{"compound": "NH2/NH-terminated β-Si3N4(0001) with 6.0 NH2 nm⁻² and 6.0 NH nm⁻²", "system": "Ga atom (bonded to 3 C, and to N of the surface) of intact adsorbed GaMe3, coverage = 0.67/nm2", "method": "r2SCAN on r2SCAN+rVV10 geometries", "Bader charge of Ga (ground state) [e]": 1.32, "Bader charge of Ga (with the core hole, counting its charge) [e]": 1.59, "adsorbate's gain of Bader electrons with the core hole (which overstates the charge transfer)": 0.15}
{"compound": "gaseous RuH3", "system": "name: ruthenium trihydride", "method": "ωB97X-D3(BJ)", "Hirshfeld charge on the Ru atom [e]": 0.30, "Hirshfeld charge on each H atom [e]": -0.10, "Hirshfeld spin population on the Ru atom": 1.01, "Hirshfeld spin population on each H atom": 0.00}